RuIr7 (space group Fm-3m) / BEEF-vdW / isotropic Poisson ratio (VRH) 0.229 / vL (polycrystal) 5.447 km/s / isotropic aggregate VS 3.230 km/s / θD from elastic constants 436.5 K